Computed values

compound  symmetry  method  remark  ΔE (vs. P63/m phase) [meV atom⁻¹]
germanium(IV) nitride (Ge3N4)  I-43d, cubic  DFT-PBEsol  doubtful: it includes the strain energy of another functional's geometry  45.48
willemite-II silicon nitride  -  DFT-r2SCAN  -  99.66